When K₂TeI₂Br₂ (space group #38) is calculated with HSE06, the mass density is 3.466 g/cc, the mean nearest-neighbour distance is 3.050 Å, the lattice parameter a is 9.002 Å, the unit cell dimension b is 11.54 Å and the cell length c is 11.43 Å.
When Rh4NiAgAl6 (space group C2/m) is calculated with PBEsol, the θD from the mean sound velocity is 392.5 K.
We ran mBEEF on Y₂TiAu₆ (space group #191) and found that its spin polarization around the Fermi energy is 6.14 % and its largest single-site spin moment (m_max) is 1.230 μ_B.
We ran M08-HX on Ba2Ag2ZnO2Te2 (space group I4/mmm) and found that its calculated lowest direct bandgap is 3.907 eV.